Within DFT-r2SCAN, tetragonal Y4MgAu5 (P4/mmm) is found to have a plasma energy ħω_p of 4.91 eV, an rms Fermi velocity ⟨v_F²⟩^(1/2) of 6.31 ×10⁵ m/s, a λ × ρ_0 of 13.9 ×10⁻¹⁶ Ω m², a smallest principal plasma frequency of 3.99 eV, a Drude plasma energy (maximum over directions) of 5.30 eV and a best-axis ρλ of 12.2 ×10⁻¹⁶ Ω m². Within DFT-r2SCAN, orthorhombic MoMnCo (Imma) is found to have an Im ε_inter at ħω = 0.5 eV of 78, an Im ε_inter at ħω = 0.75 eV of 61, an Im ε_inter at ħω = 1 eV of 57, an Im ε_inter at ħω = 1.25 eV of 53, an Im ε_inter at ħω = 1.5 eV of 47 and an Im ε_inter at ħω = 2 eV of 33. C12H12Cl3FN4O3S (P1) was studied in r2SCAN+rVV10, where its mean Bader atomic volume of carbon equals 8.7 Å³, its mean Bader atomic volume of hydrogen equals 4.7 Å³, its mean Bader atomic volume of oxygen equals 18.5 Å³, its mean Bader atomic volume of nitrogen equals 15.3 Å³, its mean Bader atomic volume of sulfur equals 5.2 Å³ and its mean Bader atomic volume of chlorine equals 29.2 Å³. Within DFT-r2SCAN, orthorhombic Mg5Zn2In4 (Pbam) is found to have a Zn 3d PDOS per atom integrated over occupied states of 10, a barycentre of the filled part of the Zn 3d band referenced to the Fermi energy of -7.81 eV, an In 5s PDOS per atom integrated over occupied states of 1.5, a barycentre of the filled part of the In 5s band referenced to the Fermi energy of -5.50 eV, an In 5p PDOS per atom integrated over occupied states of 2.9 and a barycentre of the filled part of the In 5p band referenced to the Fermi energy of -3.08 eV. Within DFT-r2SCAN, tetragonal Ta4MoIr5 (P4/mmm) is found to have an average volume per atom of 15.6 A^3/atom. Within DFT-r2SCAN, C15 ErPt2 is found to have a Pt–Pt nearest-neighbor distance of 2.69 Å and a shortest Er–Pt bond length of 3.15 Å. rhombohedral NaMn2Cr3S8 (R3m) was studied in DFT-r2SCAN, where its depth of the opposite-spin VBM below the overall VBM equals 0.41 eV and its spin splitting between the conduction band edges equals 0.90 eV. Within r2SCAN+rVV10, tetragonal Ba2OSe (P4/nmm) is found to have a shortest Ba–O bond length of 2.42 Å and a shortest Ba–Se bond length of 3.44 Å.